{"compound": "ZnCl2", "space_group": "R-3m", "method": "rev-vdW-DF2", "crystallographic density D_x [g/cm3]": 3.54, "energy relative to competing phases [meV per atom]": 33, "experiment": "ZnCl2 (α, I-42d): density = 2.91 g/cm³"}
{"compound": "Ba2ZrTiO6", "space_group": "Fm-3m", "method": "r2SCAN", "crystallographic density D_x [g/cm3]": 6.16, "energy relative to competing phases [meV per atom]": 1, "atomization energy per atom [eV per atom]": 6.64}
{"compound": "Li3TaO4", "space_group": "P2/c, No. 13", "method": "r2SCAN", "crystallographic density D_x [g/cm3]": 5.92, "energy relative to competing phases [meV per atom]": -25, "atomization energy per atom [eV per atom]": 5.70}
{"compound": "double perovskite LiBa2ReO6", "space_group": "Fm-3m", "method": "r2SCAN+rVV10", "crystallographic density D_x [g/cm3]": 7.10, "energy relative to competing phases [meV per atom]": -100, "atomization energy per atom [eV per atom]": 5.77}